Computed values

HSE06 run on TaGe in P213, Si substituting for Ge, 1 in 16 finished: average DOS within approximately ±0.4 eV of the Fermi level = 0.261 states/eV per atom
r²SCAN run on Ba2PtSi(010) in Amm2, 7.5-Å-thick slab finished: average DOS within approximately ±0.2 eV of the Fermi level = 0.900 states/eV per atom
N12 run on Ni5SnGe in P4/mmm, Sb substituting for Ge, 1 in 4 (remark: doubtful: the average over energy may be far from the value at the Fermi level itself, and can even change the other way) finished: average DOS within approximately ±0.4 eV of the Fermi level = 0.412 states/eV per atom
r²SCAN run on Al27Cu2Ni16 in R3m, far configuration finished: lattice parameter a = 12.06 Å, lattice parameter c = 14.60 Å, shortest Cu–Cu distance = 4.886 Å
r²SCAN run on MgCd2HgTe4, film, in (11-20) orientation,, thickness ≈ 9 Å, Se substituted for the outermost Te finished: IP = 5.70 eV
r2SCAN+SOC run on Zn2Sn2NAs3 in C2, Hg_{Zn}, on 1 of 8 sublattice sites finished: theoretical E_gap (HOMO-LUMO) = 0.000 eV
HSE06 run on NpS in Fm-3m, (001) surface, 8.1 Å film finished: average DOS within approximately ±0.2 eV of the Fermi level = 0.276 states/eV per atom, spin polarization near EF = 18.33 %, maximum local spin moment = 3.495 Bohr magnetons
AM05 run on In2Al5As5Sb2 in Cm, V_{Sb}^{×} (site 2 of 2), 42-atom supercell, referenced to the pure elements (remark: doubtful: it includes the strain energy of another functional's geometry) finished: ΔEf = 2.95 eV
PBEsol run on Mo3Pt2Cu3 in P-4m2 finished: average DOS within approximately ±0.4 eV of the Fermi level = 0.661 states/eV per atom
r2SCAN+rVV10 run on Mg3Ru2Ga3 in P-62m, Ni_{Ru}, on 1 of 6 sublattice sites finished: average DOS within approximately ±0.4 eV of the Fermi level = 0.455 states/eV per atom
PBEsol run on Mg6Ga2N(111) in Fm-3m, 5.0-Å-thick slab finished: E_vac − EF = 3.95 eV
PBEsol+U run on YCuO3(100) in Pnma, 6.2-Å-thick slab finished: IP = 5.89 eV
vdW-DF2 run on CaRh2Ge2 in I4/mmm, Hf substituting for Ca, 1 in 5 finished: average DOS within approximately ±0.4 eV of the Fermi level = 0.521 states/eV per atom
HSE06 run on Ta2Si in Pnma, Co substituting for Ta (10-fold site), 1 in 16 finished: average DOS within approximately ±0.4 eV of the Fermi level = 0.307 states/eV per atom, spin polarization near EF = -0.38 %, total magnetization of the cell = 2.325 Bohr magnetons, maximum local spin moment = 1.955 Bohr magnetons
PBEsol run on B2 CoGa in Pm-3m, Sn substituting for Ga, 1 in 16 finished: average DOS within approximately ±0.4 eV of the Fermi level = 0.610 states/eV per atom, spin polarization near EF = 11.22 %, total magnetization of the cell = 2.803 Bohr magnetons, maximum local spin moment = 0.219 Bohr magnetons
r2SCAN+D3(BJ)-ATM run on Mg2CdZnSe4(11-20) in P3m1, 4.2-Å-thick slab finished: EA = 3.22 eV
r²SCAN run on Ag2ZnSiO4 in Pc, As substituting for Zn, 1 in 4 finished: substitutional energy = 2.92 eV
PBEsol run on Mg2Zn2S3Te in Cm finished: electron effective mass m* = 0.19 m₀
vdW-DF-cx run on NbPt2(110) in I4/mmm, 11.9-Å-thick slab (remark: doubtful: it includes the strain energy of another functional's geometry) finished: surface energy per unit area = 2.25 J/m^2
MS-PBEl run on TaSn2Se6 in C2/m, sheet, 2 layers finished: E_vac − EF = 5.19 eV
PBEsol+SOC run on MnCo2 in Cmcm, (001) surface, 3.9 Å film finished: average DOS within approximately ±0.2 eV of the Fermi level = 1.462 states/eV per atom, maximum local spin moment = 1.115 Bohr magnetons, largest absolute orbital contribution to an atom's magnetic moment = 0.050 Bohr magnetons
r2SCAN+rVV10 run on Ca2Rh6B in Fm-3m finished: mean atomic volume = 14.8 Å³/atom
r²SCAN run on Ag3Zn2F8(110) in C2/m, 11.1-Å-thick slab (remark: doubtful: the gap is so narrow that the bands may be crossed or inverted) finished: theoretical lowest direct band-gap energy E_dir = 0.038 eV
r2SCAN+rVV10 run on CoNi7Ge4 in Pm, Ag_{Ni} (site 2 of 7), on 1 of 14 sublattice sites finished: substitutional energy = 1.78 eV